r²SCAN+rVV10 predicts that hexafluorobutadiene adsorbed on bare β-Ga2O3(010) (intact molecule, surface coverage 0.73 nm^-2) (remark: the surface is metastable, as it has a lower form; at best metastable, as a reacted form is lower in r2SCAN+rVV10; a bond of the surface opens) has a deformation energy of the substrate of 4.49 eV, an energy cost of distorting the adsorbate from its free geometry to its adsorbed geometry of 7.01 eV, an interaction energy between the deformed adsorbate and the deformed surface of -14.50 eV and a dispersion component of the adsorption energy from the nonlocal correlation functional of -0.61 eV.